First-principles data

Within r²SCAN+rVV10, Na2TiO3 (space group C2/c) is found to have a volume of 13 Å³ per atom.